Task: estimate the HSE06 result for Na₃H₂F [Immm].
Answer: mean electron mass 0.52 electron masses

Task: estimate the MVS result for K2InTlI6 [R3].
Answer: mean electron mass 0.58 electron masses

Task: estimate the r²SCAN result for ordered CaCd₀.₅Zn₁.₅Se₃ [P3m1].
Answer: mean electron mass 0.17 electron masses

Q: What does PBEsol give for ordered CdBeS₀.₅Se₁.₅ [P3m1]?
A: The mean electron mass is 0.16 electron masses.

Task: estimate the r²SCAN result for CsK₂OCl [P4/mbm].
Answer: mean electron mass 0.42 electron masses

Q: What does LMBJ give for NaAlSe2 [C2] (remark: doubtful: the run may have ended in a false, metastable or unconverged electronic or spin state)?
A: The mean electron mass is 1.39 electron masses.

Task: estimate the PBEsol result for FrAuSe [Cmcm].
Answer: mean electron mass 0.22 electron masses

Task: estimate the OFR2 result for ordered W₀.₅Mo₀.₅Te₀.₇₅S₀.₇₅Se₀.₅ [Pm].
Answer: mean electron mass 0.72 electron masses

Q: What does PBEsol give for In₂SnI₄ [C2/m] (remark: doubtful)?
A: The mean electron mass is 0.39 electron masses.

Task: estimate the HISS result for Fr₂CuAgS₄ [Amm2].
Answer: mean electron mass 0.72 electron masses

Task: estimate the r2SCAN+SOC result for Sr2MgSb2 [Cmc21].
Answer: mean electron mass 0.31 electron masses

Task: estimate the HSE06 result for Sr3PtO4 [I4/mmm].
Answer: mean electron mass 0.72 electron masses

Task: estimate the mBJ result for Ra3SrTe4 [Cmmm] (remark: doubtful).
Answer: mean electron mass 0.45 electron masses

Q: What does LDA give for Al4AsSb3 [I-42m] (remark: doubtful)?
A: The mean electron mass is 0.23 electron masses.

Task: estimate the PBEsol result for K₂BaMoWO₈ [R3m] (remark: doubtful).
Answer: mean electron mass 4.30 electron masses

Task: estimate the r²SCAN result for ScInO₃ [Pnma].
Answer: mean electron mass 0.43 electron masses